We ran transition-state theory on ωB97M-V//r2SCAN+rVV10 on SiH3(NSi2H6) adsorbed on amorphous Si3N4 film surface with NH2 and NH site densities of 4.3 and 4.3 nm⁻², respectively (1.16 nm² surface unit cell) (remark: not checked against measurements; one patch of a glass that a learned potential made; the slab has a lower form) and found that its Arrhenius activation energy of molecular desorption (250 °C) is 0.67 eV, its log10 of the rate constant of molecular desorption in s⁻¹ (150 °C) is 9.4, its log10 of the rate constant of molecular desorption in s⁻¹ (250 °C) is 11.0, its log10 of the rate constant of molecular desorption in s⁻¹ (350 °C) is 12.0 and its log10 of the rate constant of molecular desorption in s⁻¹ (450 °C) is 12.7.
We ran transition-state theory on HSE06-D3(BJ)//r2SCAN+rVV10 on MoO2Cl2 adsorbed on a full inhibitor layer of (dimethylamino)trimethylsilane (bound by SiMe3(NMe2) → SiC3H9* + C2H6N*; 0.7 per nm²) on dried a-SiO2 substrate with strained Si exposed at the surface and free OH at 1.4 groups/nm² (1.45 nm² surface unit cell) (remark: not checked against measurements; one patch of a glass that a learned potential made; the slab has a lower form; with estimated vibrations) and found that its Arrhenius activation energy of molecular desorption (400 °C) is 0.88 eV, its log10 of the rate constant of molecular desorption in s⁻¹ (250 °C) is 8.0, its log10 of the rate constant of molecular desorption in s⁻¹ (400 °C) is 9.9 and its log10 of the rate constant of molecular desorption in s⁻¹ (550 °C) is 11.0.
We ran transition-state theory on r2SCAN+rVV10 on dichlorobis(cyclopentadienyl)hafnium adsorbed on a full inhibitor layer of bis(dimethylamino)dimethylsilane (bound by SiMe2(NMe2)2 → SiC6H17N2* + ½ H2; 1.9 per nm²), less one molecule per cell, on clean (0001) facet of Ru (1.57 nm² surface unit cell) (remark: not checked against measurements; with estimated vibrations) and found that its Arrhenius activation energy of molecular desorption (250 °C) is 1.28 eV, its log10 of the prefactor of molecular desorption in s⁻¹ (250 °C) is 19.2, its log10 of the rate constant of molecular desorption in s⁻¹ (150 °C) is 3.9, its log10 of the rate constant of molecular desorption in s⁻¹ (250 °C) is 6.9 and its log10 of the rate constant of molecular desorption in s⁻¹ (350 °C) is 8.8.
We ran transition-state theory on r2SCAN+rVV10 on (cyclopentadienyl)tris(dimethylamido)hafnium adsorbed on a full inhibitor layer of butanoic acid (bound by nPrCOOH → C4H7O* + O* + ½ H2; 4.0 per nm²) on clean (110) facet of W (1.48 nm² surface unit cell) (remark: not checked against measurements; with estimated vibrations) and found that its Arrhenius activation energy of molecular desorption (250 °C) is 0.93 eV, its log10 of the prefactor of molecular desorption in s⁻¹ (250 °C) is 19.1, its log10 of the rate constant of molecular desorption in s⁻¹ (150 °C) is 8.1, its log10 of the rate constant of molecular desorption in s⁻¹ (250 °C) is 10.2 and its log10 of the rate constant of molecular desorption in s⁻¹ (350 °C) is 11.6.
We ran transition-state theory on r2SCAN+rVV10 on MoOCl4 adsorbed on a full inhibitor layer of acetic acid (bound by AcOH + OH* → C2H3O2* + H2O; 5.4 per nm²), less one molecule per cell, on a-Al2O3 with an OH site density of 7.2 sites/nm² (1.11 nm² surface unit cell) (remark: not checked against measurements; one patch of a glass that a learned potential made; the reference layer relaxed to a lower form; the slab has a lower form; with estimated vibrations) and found that its Arrhenius activation energy of molecular desorption (400 °C) is 0.90 eV, its log10 of the prefactor of molecular desorption in s⁻¹ (400 °C) is 16.7, its log10 of the rate constant of molecular desorption in s⁻¹ (250 °C) is 8.0, its log10 of the rate constant of molecular desorption in s⁻¹ (400 °C) is 9.9 and its log10 of the rate constant of molecular desorption in s⁻¹ (550 °C) is 11.1.
When tetrakis(dimethylamido)zirconium adsorbed on a full inhibitor layer of aniline (bound by aniline → C6H6N* + ½ H2; 4.5 per nm²), less one molecule per cell, on bare TiN(100) surface (1.78 nm² surface unit cell) is calculated with transition-state theory on r2SCAN+rVV10 (remark: not checked against measurements; with estimated vibrations), the Arrhenius activation energy of molecular desorption (250 °C) is 0.66 eV, the log10 of the prefactor of molecular desorption in s⁻¹ (250 °C) is 19.0, the log10 of the rate constant of molecular desorption in s⁻¹ (150 °C) is 11.1 and the log10 of the rate constant of molecular desorption in s⁻¹ (250 °C) is 12.7.